DFT results

formula & space group & case & method & density of states N(E) averaged over approximately EF ± 0.2 eV [states/eV per atom] \\
\hline
ScZr2Zn6 (10-10) & P6/mmm & 6.4 Å thick & r2SCAN+rVV10 & 0.867 \\
CeNiZn & P-62m & - & PBEsol+SOC & 1.546 \\